Computed values

Calculations on Mg2SnSiN4 (I-42m) with HSE yield a calculated band gap of 2.75 eV.

Calculations on SbNi2GaO6 (R3) with MACE-MPA-0 (machine-learned potential) yield a volume of 10.7 Å³/atom.

Calculations on Ti2C (P-3m1) with r²SCAN yield a density of states within about 0.2 eV of the Fermi level of 0.708 states/eV per atom and a mean Fermi velocity of 2.682 10⁵ m/s.

Calculations on AuAlS2 (P42/m) with WC (remark: doubtful: it relaxed to a cell whose proportions differ from the given one's by over 8%) yield a lowest optical phonon at the zone centre (negative if imaginary) of 47.36 cm⁻¹.

Calculations on CuAl2O4 (Fd-3m) (-1% uniaxial strain along [111]) with HSE yield a net magnetic moment of 0.14 μB/atom.

With revPBE0, we obtain for YGaF6 (Fm-3m) a calculated band gap of 9.78 eV.

With PET-MAD-S 1.6 (machine-learned potential), we obtain for Y2TaNbSi2 (P-4m2) an elastic constant C11 of 111.1 GPa, an elastic constant C12 of 118.0 GPa, an elastic constant C13 of 51.05 GPa, an elastic constant C33 of 145.7 GPa and an elastic constant C44 of 50.21 GPa.

Calculations on YCr2Si2 (I4/mmm) (-1% biaxial strain in the (001) plane) with r²SCAN yield a net magnetic moment of 0.00 μB/atom.

Calculations on La2SbSe (Fd-3m) with GGA-PBEsol yield a volume of 30.4 Å³/atom.

With PBEsol+D3(BJ), we obtain for Cd7S2Se2Te3 (R3m) (remark: doubtful: the gap is so narrow that the bands may be crossed or inverted) a calculated band gap of 0.04 eV.

With HSE12s, we obtain for Pd5NiGe4 (Pm) (under uniaxial strain of -1.5% in the [100] direction) a volume of 15.2 Å³/atom.

Calculations on NiCuAl2 (P4/mmm) (-1% (001) biaxial strain) with GGA-PBEsol (remark: doubtful) yield a mean in-plane stress, positive in tension of -1.649 GPa.

Calculations on C15H26O3S (P1) with sX-LDA yield a calculated band gap of 5.42 eV.

With MACE-MPA-0 (machine-learned potential), we obtain for Ru7Rh2Ni (P3m1) a lowest optical phonon at the zone centre (negative if imaginary) of 48.05 cm⁻¹.

With r²SCAN, we obtain for Na2BeGeSb2 (P3m1) a formation energy of -0.25 eV/atom.

With DFT-LDA, we obtain for K5PtCuO2 (P4/mmm) (remark: doubtful: it includes the strain energy of another functional's geometry) a formation energy of -0.65 eV/atom.

Calculations on InGaCdO4 (R3m) (on the lattice of InGaZnO4) with GGA-PBEsol yield a lowest optical phonon at the zone centre (negative if imaginary) of 48.92 cm⁻¹.

With HSE12s, we obtain for Sr2ZrTaO6 (Fm-3m) (under uniaxial strain of -1.5% in the [110] direction) a calculated band gap of 0.00 eV.

With GGA-PBEsol, we obtain for W2CoNiSi2 (R-3m) a bulk modulus of 212 GPa.

Calculations on Ga3AlAs3Sb (R3m) (-1.2% biaxial strain in the (0001) plane) with GGA-PBEsol yield a volume of 23.8 Å³/atom.

With r²SCAN, we obtain for Ni8FeCo (Cmmm) a density of 9.086 g/cm³, a mean distance to the nearest neighbour of 2.456 Å, a lattice constant a of 3.483 Å, a lattice constant b of 17.62 Å, a lattice constant c of 3.481 Å and a mean distance from the Ni site to its 12 nearest neighbours of 2.469 Å.

With GGA-PBEsol, we obtain for Zr3MnAl3Si2 (P-62m) a density of states within about 0.2 eV of the Fermi level of 0.496 states/eV per atom, a shear modulus (Hill average) of 88.70 GPa, a Young's modulus (Hill average) of 219.2 GPa, an elastic constant C11 of 230.4 GPa, an elastic constant C12 of 88.38 GPa and an elastic constant C13 of 90.92 GPa.

Measurements on SiO2 (amorphous) find an electron mass of 0.5 m_e (film, tunnelling effective mass, thermally grown thin oxide, Fowler-Nordheim tunnelling). With r²SCAN, we obtain for SiO2 (I4/m) (on the lattice of GeO2) a mean electron effective mass of 0.38 m_e.

Calculations on NaIn3As2Se2 (P-4m2) (fixed CuIn3As2Se2 cell) with PBEsol+D3(BJ) yield a mean electron effective mass of 0.06 m_e.